Simulation summary

| formula | space group | system | method | min. optical phonon freq. at Γ (imag. as negative) [cm^-1] |
|---|---|---|---|---|
| purple plague (Al$_2$Au) | Fm$\bar{3}$m, No. 225 | +1.5% [001] uniaxial strain, lateral dimensions fixed | DFT (PBE) | 214.8 |
| BiSbSeTe2 | - | sheet | DFT (PBE) | 40.04 |